Computed values

crystal	space group	case	functional	result
Ba2AuIn3	Cm	-	PBEsol	softest optical mode frequency at q = 0 (negative if unstable) 43.00 1/cm
Ca$_{2}$Ru$_{2}$GaSi	#99	-	r2SCAN	unit-cell edge length a 4.367 Å; unit cell dimension c 6.477 Å; calculated density 5.111 g/cc; mean NN distance 2.607 Å; mean Ru–neighbor distance (4 nearest neighbors) 2.440 Å
Ba4MnZn3Ge4	I-42m	-	PBEsol	mean atomic volume 25.2 Å³ per atom
CuAl2-type Ta2Ni	I4/mcm	-	r2SCAN	formation energy from the elements -0.25 eV atom⁻¹
Ti$_{4}$CuGa	#97	-	WC	electronic DOS in a window of about ±0.2 eV centered on the Fermi energy 1.359 states/eV per atom
YScN2	Pmmn	+1.5% biaxial strain in the (001) plane, other dimensions held	HSE06	calculated band-gap energy 0.97 eV
AgIr$_{7}$	#123	ε$_{biax}$ = -0.5% in the (110) plane	PET-OMat-S (machine-learned potential)	mean atomic volume 14.8 Å³ per atom
Sc$_{2}$Ni$_{2}$Ge	#71	-	vdW-DF2	formation energy from the elements -0.59 eV atom⁻¹